First-principles data

[transition-state theory on r²SCAN+rVV10] a-SiO₂ (4.1 OH/nm²), reaction O-H* + AlMe3 → O-AlMe2* + CH4 (AlMe3 = trimethylaluminium), 1.45 nm² cell, gas at 10 Pa (remark: this method missed its lab check on sticking probabilities; one patch of a glass that a learned potential made; the slab has a lower form): E_a(from adsorbed state, 250 °C) in the Arrhenius rate law = 0.14 eV, log10 of the prefactor of the reaction from the adsorbed state in s⁻¹ at 250 °C = 12.9, log10 of the forward rate constant from the adsorbed state (s⁻¹) at 250 °C = 11.5, log10 k_r (reverse reaction, k_r in s⁻¹) at 250 °C = -5.0, log10 of the reactive sticking coefficient at 250 °C = 0.0
[transition-state theory on optB88-vdW//r²SCAN+rVV10] a-Si₃N₄ with 4.3 NH₂/nm² and 4.3 NH/nm², reaction N-H* + Ta(NtBu)(NMe2)3 → N-Ta(NtBu)(NMe2)2* + HNMe2 (Ta(NtBu)(NMe2)3 = (tert-butylimido)tris(dimethylamido)tantalum), 1.16 nm² cell, gas at 10 Pa (remark: r2SCAN+rVV10 missed its lab check on sticking probabilities; crowded by its periodic images; its edge-sharing tetrahedra may be unusually reactive; one patch of a glass that a learned potential made; the slab has a lower form): E_a(from adsorbed state, 250 °C) in the Arrhenius rate law = 0.47 eV, log10 of the forward rate constant from the adsorbed state (s⁻¹) at 250 °C = 6.6, log10 k_r (reverse reaction, k_r in s⁻¹) at 250 °C = 6.6, log10 of the reactive sticking coefficient at 250 °C = -0.8